| compound | system | theory | remark | defect level (-1/-2) above E$_V$ of 4H-SiC [eV] |
|---|---|---|---|---|
| carbon substituted for silicon near the interface of SiO$_2$ with the (1$\bar{1}$00) face of 4H-SiC | 0.3 Å into the amorphous SiO2 from interface 1, at a site bonded to 1 C + 3 O | DFT-r2SCAN | one site in one model; a metastable level in HSE06; includes a wider rearrangement of the stack; involves a charge that breaks a bond of the interface's own; the same calculation in HSE06 missed its lab check | 1.50 |